Simulation summary

Formula; Case; Theory; Displacement of O along the outward surface normal after 5.53 fs [Å]; Displacement of O along the outward surface normal after 12.59 fs [Å]; Displacement of O along the outward surface normal after 22.21 fs [Å]; Displacement of O along the outward surface normal after 33.07 fs [Å]; Displacement of O along the outward surface normal after 50.27 fs [Å]
chlorinated rutile TiO2(110), with 2.6 terminal Cl and 2.6 bridging Cl per nm²; recoil ejection of O from the surface, kick along the outward normal to the O atom, which has 2 O-Ti bonds to the surface and lies 1.26 Å below the highest atom, 1.15 nm² cell at 0 K, one trajectory after a recoil of 8.582 eV; r2SCAN molecular dynamics; 0.53; 1.06; 1.58; 2.02; 2.53